compound & symmetry & functional & theoretical energy gap [eV] \\
\hline
YCuGa2 & Cmmm & DFT-r2SCAN & 0.00 \\
NaNpW$_2$O$_8$ & I$\bar{4}$ & DFT-r2SCAN & 1.29 \\